DFT results

amorphous In-Zn-O with In:Zn = 1:2, Zn atom (bonded to 4 O at 1.98 to 2.11 Å), defect-free, quenched sample 2 by LAK on r2SCAN geometries (remark: such values missed their lab check; a learned potential made the glass) -> quadrupole coupling C_Q of ⁶⁷Zn 26.7 MHz
amorphous InGaZnO₄ quenched at 3 K/ps, Zn atom (bonded to 4 O at 1.91 to 2.01 Å) (the higher in coupling of 2 such), defect-free, quenched sample 8 by HSE06 on r2SCAN geometries (remark: such values missed their lab check; a learned potential made the glass) -> quadrupole coupling C_Q of ⁶⁷Zn 17.1 MHz
amorphous InGaZnO_x (In/Ga/Zn molar ratio 3/1/2), Zn atom (bonded to 4 O; 3.85 Å from the defect) at an O vacancy holding one H (charge +1; as H on metal; the missing O was bonded to 3 In and 1 Zn; nearest metals Zn at 1.7 Å, In at 2.2 Å, In at 2.5 Å, In at 2.6 Å and In at 3.4 Å) by HSE06 on r2SCAN geometries (remark: such values missed their lab check; a learned potential made the glass; includes a lasting rearrangement of the glass) -> quadrupole coupling C_Q of ⁶⁷Zn -34.8 MHz
amorphous InGaZnO_x (In/Ga/Zn molar ratio 1/1/4), Zn atom (bonded to 5 O; to 4 O without the defect; 3.38 Å from the defect) at interstitial H (charge -1; as a hydroxyl; nearest metals Zn at 2.2 Å, Zn at 2.3 Å, In at 2.5 Å, Zn at 2.7 Å and Zn at 2.9 Å) by LAK on r2SCAN geometries (remark: such values missed their lab check; a learned potential made the glass; metals trap two of the electrons, and in HSE06 such forms are almost never as stable as charge +1; includes a lasting rearrangement of the glass) -> quadrupole coupling C_Q of ⁶⁷Zn -12.4 MHz
amorphous In-Zn-O with In:Zn = 1:1, Zn atom (bonded to 4 O; 2.70 Å from the defect) at interstitial H (charge -1; as H on metal; nearest metals Zn at 1.7 Å, In at 1.8 Å, Zn at 2.7 Å, Zn at 2.8 Å and Zn at 2.8 Å) by LAK on r2SCAN geometries (remark: such values missed their lab check; a learned potential made the glass; usually not the lowest form at this charge) -> quadrupole coupling C_Q of ⁶⁷Zn 24.3 MHz
amorphous In-Zn-O with In:Zn = 1:3, Zn atom (bonded to 4 O; 3.61 Å from the defect) at an O vacancy holding one H (charge -1; as H on metal; the missing O was bonded to 1 In and 3 Zn; nearest metals Zn at 1.9 Å, Zn at 2.0 Å, Zn at 2.1 Å, In at 2.1 Å and Zn at 3.0 Å) by HSE06 on r2SCAN geometries (remark: such values missed their lab check; a learned potential made the glass; it may ionize in a larger cell; metals trap two of the electrons, and in HSE06 such forms are almost never as stable as charge +1; the sign means little, as η is near 1) -> quadrupole coupling C_Q of ⁶⁷Zn 15.7 MHz
amorphous In-Zn-O with In:Zn = 1:5, Zn atom (bonded to 4 O at 1.95 to 2.00 Å) (the higher in coupling of 2 such), defect-free, quenched sample 1 by HSE06 on r2SCAN geometries (remark: such values missed their lab check; a learned potential made the glass) -> quadrupole coupling C_Q of ⁶⁷Zn 14.4 MHz
amorphous InGaZnO_x (In/Ga/Zn molar ratio 2/2/1), Zn atom (bonded to 4 O at 1.85 to 2.13 Å), defect-free, quenched sample 6 by HSE06 on r2SCAN geometries (remark: such values missed their lab check; a learned potential made the glass) -> quadrupole coupling C_Q of ⁶⁷Zn -32.8 MHz
amorphous InGaZnO_x (In/Ga/Zn molar ratio 1/2/1), Zn atom (neighbours O at 1.93, 1.99, 2.05 and 2.08 Å; nearest metal Ga at 2.88 Å; 2.45 Å from the defect) at interstitial H (charge +1; as a hydroxyl; nearest metals Ga at 2.4 Å, Ga at 2.4 Å, Zn at 2.4 Å, Ga at 2.7 Å and Zn at 2.8 Å) by HSE06 on r2SCAN geometries (remark: such values missed their lab check; a learned potential made the glass) -> quadrupole coupling C_Q of ⁶⁷Zn -19.1 MHz, field-gradient asymmetry η 0.76
amorphous InGaZnO_x (In/Ga/Zn molar ratio 3/1/1), Zn atom (bonded to 4 O; 3.70 Å from the defect) at interstitial H (charge +1; as a hydroxyl; nearest metals Zn at 2.4 Å, Zn at 2.4 Å, In at 2.6 Å, Zn at 2.8 Å and Zn at 2.9 Å) by r²SCAN (remark: such values missed their lab check; a learned potential made the glass) -> quadrupole coupling C_Q of ⁶⁷Zn -16.2 MHz, field-gradient asymmetry η 0.14
amorphous Ga-Zn-O with Ga:Zn = 1:1, Zn atom (bonded to 5 O at 1.90 to 2.37 Å), defect-free, quenched sample 1 by r2SCAN with semicore states (remark: such values missed their lab check; a learned potential made the glass) -> quadrupole coupling C_Q of ⁶⁷Zn -26.6 MHz
amorphous Ga-Zn oxide (Ga:Zn = 5:1), Zn atom (bonded to 4 O; 3.46 Å from the defect) at an O vacancy holding one H (charge +1; as H on metal; the missing O was bonded to 2 Ga and 1 Zn; nearest metals Ga at 1.9 Å, Ga at 2.0 Å, Ga at 3.2 Å, Ga at 3.3 Å and Zn at 3.5 Å) by HSE06 on r2SCAN geometries (remark: such values missed their lab check; a learned potential made the glass) -> quadrupole coupling C_Q of ⁶⁷Zn 40.3 MHz
amorphous InGaZnO_x (In/Ga/Zn molar ratio 2/1/1), Zn atom (bonded to 4 O; 3.92 Å from the defect) at an O vacancy holding one H (charge +1; as H on metal; the missing O was bonded to 3 In and 1 Zn; nearest metals In at 1.9 Å, In at 2.5 Å, Zn at 2.6 Å, In at 2.7 Å and In at 3.3 Å) by LAK on r2SCAN geometries (remark: such values missed their lab check; a learned potential made the glass; includes a lasting rearrangement of the glass) -> quadrupole coupling C_Q of ⁶⁷Zn 25.3 MHz
amorphous InGaZnO_x (In/Ga/Zn molar ratio 2/1/2), Zn atom (bonded to 4 O; 3.82 Å from the defect) at an O vacancy (charge +2; the missing O was bonded to 1 In and 3 Zn; nearest metals Zn at 1.8 Å, Zn at 2.7 Å, In at 3.1 Å, Zn at 3.5 Å and Ga at 3.6 Å) by r²SCAN (remark: such values missed their lab check; a learned potential made the glass; includes a lasting rearrangement of the glass) -> quadrupole coupling C_Q of ⁶⁷Zn 19.7 MHz, field-gradient asymmetry η 0.49
amorphous Ga-Zn-O with Ga:Zn = 1:2, Zn atom (bonded to 4 O; 2.91 Å from the defect) at an O vacancy holding one H (charge +1; as H on metal; the missing O was bonded to 2 Ga and 2 Zn; nearest metals Ga at 1.7 Å, Zn at 2.5 Å, Zn at 2.7 Å, Zn at 3.4 Å and Ga at 3.6 Å) by r²SCAN (remark: such values missed their lab check; a learned potential made the glass; includes a lasting rearrangement of the glass) -> quadrupole coupling C_Q of ⁶⁷Zn 34.6 MHz, field-gradient asymmetry η 0.66
amorphous InGaZnO_x (In/Ga/Zn molar ratio 5/1/6), Zn atom (bonded to 5 O at 1.96 to 2.40 Å), defect-free, quenched sample 1 by r²SCAN (remark: such values missed their lab check; a learned potential made the glass) -> quadrupole coupling C_Q of ⁶⁷Zn -16.8 MHz, field-gradient asymmetry η 0.84